Simulation summary

formula & case & method & remark & result \\
\hline
bare Mo(110) & MoCl5 adsorbed on a full inhibitor layer of FC6H4NH2 (bound by FC6H4NH2 → C6H5NF* + ½ H2; 2.6 per nm²), 1.54 nm² cell & transition-state theory on rev-vdW-DF2//r2SCAN+rVV10 & not checked against measurements; the adsorbed precursor is ionized, so this holds only at about one per cell; with estimated vibrations & Arrhenius activation energy Ea,des for desorption of the intact molecule, T = 400 °C 1.37 eV; log10 of the rate coefficient for molecular desorption in s⁻¹ at 250 °C 3.7; log10 of the rate coefficient for molecular desorption in s⁻¹ at 400 °C 6.6; log10 of the rate coefficient for molecular desorption in s⁻¹ at 550 °C 8.5 \\
methylated amorphous SiO₂ with 2.8 × 10¹⁴ Si-CH₃/cm² and 1.4 × 10¹⁴ OH/cm² (SiOCH model) & reaction AlH3(NMe3) → AlH3* + NMe3 (AlH3(NMe3) = trihydrido(trimethylamine)aluminium) at a full inhibitor layer of (dimethylamino)trimethylsilane (bound by SiMe3(NMe2) + H* → SiC3H9* + C2H7N; 0.7 per nm²), in-plane cell area 1.45 nm², pressure of the gas 10 Pa & transition-state theory on ωB97M-V//r2SCAN+rVV10 & not checked against measurements; no saddle was found; one patch of a glass that a learned potential made; the products lie above the transition state; the slab may have a lower form; with estimated vibrations & log10 of the net rate per site in s⁻¹ at 150 °C, ignoring competing reactions -4.2; log10 of the net rate per site in s⁻¹ at 250 °C, ignoring competing reactions -3.1; log10 of the net rate per site in s⁻¹ at 350 °C, ignoring competing reactions -2.5 \\
clean W(110) surface & reaction C3H7O* → C3H6 + OH* at a full inhibitor layer of isopropanol (bound by iPrOH → C3H7O* + ½ H2; 4.0 per nm²), simulation cell cross-section 1.48 nm² & transition-state theory on r2SCAN+rVV10 & this method missed its lab check on layers' densities and losses; the loss may only thin the layer; with estimated vibrations & log10 of the net rate per site in s⁻¹ at 150 °C, ignoring competing reactions 2.1; log10 of the net rate per site in s⁻¹ at 250 °C, ignoring competing reactions 4.3; log10 of the net rate per site in s⁻¹ at 350 °C, ignoring competing reactions 5.8; log10 of the net rate per site in s⁻¹ at 450 °C, ignoring competing reactions 6.8 \\
a-HfO₂ slab with 6.7 surface OH per nm² & reaction Hf(NMe2)4 → HfC8H24N4(H)* (in which the surface's O-H bond parts, with what it took from the surface in brackets; Hf(NMe2)4 = tetrakis(dimethylamido)hafnium) at a full inhibitor layer of imidazole (bound by imidazole + OH* → C3H3N2* + H2O; 3.3 per nm²), in-plane cell area 1.19 nm², pressure of the gas 10 Pa & transition-state theory on r2SCAN+rVV10 & not checked against measurements; from a constrained structure, not a true saddle; one patch of a glass that a learned potential made; the product can fall back, so it assumes a further step that takes 1 s; the true top may be higher; with estimated vibrations & log10 of the net rate per site in s⁻¹ at 150 °C, ignoring competing reactions -0.1; log10 of the net rate per site in s⁻¹ at 250 °C, ignoring competing reactions -4.1; log10 of the net rate per site in s⁻¹ at 350 °C, ignoring competing reactions -6.8 \\
clean Ru(0001) surface & reaction HfCl4 → HfCl3* + Cl* at a full inhibitor layer of 1,3-diisopropylimidazol-2-ylidene (bound by IiPr → C9H15N2* + ½ H2; 1.9 per nm²), less one molecule per cell,, in-plane cell area 1.57 nm², pressure of the gas 10 Pa & transition-state theory on optB88-vdW//r2SCAN+rVV10 & not checked against measurements; the product can fall back, so it assumes a further step that takes 1 s; with estimated vibrations & log10 of the net rate per site in s⁻¹ at 150 °C, ignoring competing reactions -0.5; log10 of the net rate per site in s⁻¹ at 250 °C, ignoring competing reactions -0.3; log10 of the net rate per site in s⁻¹ at 350 °C, ignoring competing reactions -0.2 \\
clean (100)-oriented TiN surface & bis(ethylcyclopentadienyl)ruthenium adsorbed on a full inhibitor layer of (dimethylamino)dimethyl(octyl)silane (bound by SiMe2(nOct)(NMe2) → SiC12H28N* + ½ H2; 1.1 per nm²), simulation cell cross-section 1.78 nm² & r2SCAN+rVV10 & its electronic state is in doubt & closest approach of the molecule's C to any inhibitor H atom 2.50 Å; Ru height of the precursor above the pristine layer's top heavy atom 1.7 Å; net Bader charge of the adsorbed molecule 0.02 e \\
clean Cu(110) surface & reaction Ru(EtCp)2 → C14H17Ru* + H* (by C-H scission; Ru(EtCp)2 = bis(ethylcyclopentadienyl)ruthenium) at a full inhibitor layer of (dimethylamino)trimethylsilane (bound by SiMe3(NMe2) → SiC5H14N* + ½ H2; 1.9 per nm²), simulation cell cross-section 1.08 nm² & r2SCAN+rVV10 & - & qB(reacting Cu, TS) from Bader charge analysis 0.24 e; qB(reacting C, TS) from Bader charge analysis -0.17 e; qB(reacting H, TS) from Bader charge analysis -0.14 e \\